We ran ωB97M-V/SMD//B3LYP-D4 with 12 explicit outer waters on the aqueous [Ni(C₂H₆NO)(H₂O)₄]⁺ ion (octahedral, triplet, ligand bound by 1 alcohol O and 1 amine N; ligand, in any protonation state: ethanolamine) (remark: a structure keeps a stray imaginary mode) and found that its total intrinsic atomic orbital charge on the outer waters is 0.13 e.
When gaseous Si(CH2tBu)F3 (name: trifluoro(neopentyl)silane) is calculated with PBE0-D3(BJ)//ωB97X-D3(BJ) (remark: not checked against measurements; the ion is at best metastable), the anion vertical detachment energy is 1.75 eV.
When an intermediate of the gas-phase ligand exchange TaBr5 + AlI3 → TaBr4I + AlBrI2 (singlet, with both the old and the new bonds) is calculated with ωB97X-D3(BJ), the entropy at 298 K and 1 bar relative to the separated reactants is -175.7 J/(mol K) and the total Hirshfeld charge on the first reactant's atoms is 0.07 e.
We ran B2GP-PLYP-D3(BJ)//ωB97X-D3(BJ) on the gas-phase ion-pair formation e⁻ + GeOF2 → GeF2⁺ + O⁻ + e⁻ (remark: not checked against measurements) and found that its thermochemical threshold energy at 0 K is 13.07 eV.
When a freestanding [100]-oriented nanowire, 0.74 nm in diameter, of PtSi [Pnma] (16 atoms per unit cell, composition Pt₈Si₈, T = 300 K, transport along the wire axis) is calculated with RPBE on rescaled r2SCAN geometries (remark: not checked against measurements; partly reconstructed from the ideal cut; gapped, so only thermal carriers conduct and the value is very unsure), the ballistic conductance is 0.625 G₀, the ballistic conductance per cross-sectional area is 0.110 ×10¹⁵ S/m², the ratio to the bulk's ballistic conductance per area is 0.254 and the ratio to the bulk's conductivity (at the same constant relaxation time) is 0.0544.
When a surface Zn atom (bonded to 3 O, and to N of the adsorbate; 1.2 Å below the adsorbate-free surface's top heavy atom) beside intact adsorbed pyridine on amorphous InGaZnO₄ with 6.9 OH groups/nm² (coverage 0.86 × 10¹⁴ cm⁻²) is calculated with PBEsol ΔSCF on r2SCAN+rVV10 geometries (remark: its lab check passed, but had no case like this; one small patch, and a learned potential made the glass; the surface is metastable, as it has a lower form; its calibration, in a metal, may not carry over; a bond of the surface opens), the core-level Zn 2p3/2 binding energy (from the vacuum level of the adsorbate-free surface, calibrated to one measured line) is 1025.78 eV.
We ran HSE06 on r2SCAN geometries on an O atom (bonded to 3 In; 2.89 Å from the defect) at an O vacancy (charge +2; the missing O was bonded to 4 In; nearest metals In at 2.3 Å, In at 2.3 Å, In at 2.5 Å, In at 2.6 Å and Ga at 3.7 Å) in In-Ga-Zn oxide (amorphous, 4:1:1 metal atomic ratio) (remark: such values missed their lab check; a learned potential made the glass) and found that its quadrupole coupling C_Q of ¹⁷O is 5.73 MHz.
We ran transition-state theory on ωB97M-V//r2SCAN+rVV10 on the reaction O-H* + Ru(dmbd)(CO)3 → O-Ru(CO)3(dmbd·H)* (Ru(dmbd)(CO)3 = tricarbonyl(2,3-dimethylbutadiene)ruthenium) at a full inhibitor layer of acetic acid (bound by AcOH + OH* → C2H3O2* + H2O; 3.4 per nm²), less one molecule per cell, on amorphous SiO2 with 4.1 OH per nm² (1.45 nm² cell, gas at 10 Pa) (remark: not checked against measurements; one patch of a glass that a learned potential made; the slab has a lower form; with estimated vibrations) and found that its Arrhenius activation energy of the reaction from the adsorbed state (250 °C) is 1.37 eV, its log10 of the rate constant of the reaction from the adsorbed state in s⁻¹ (250 °C) is -0.5, its log10 of the reverse rate constant in s⁻¹ (250 °C) is 1.9 and its log10 of the forward rate per site in s⁻¹, ignoring the reverse reaction (250 °C) is -8.4.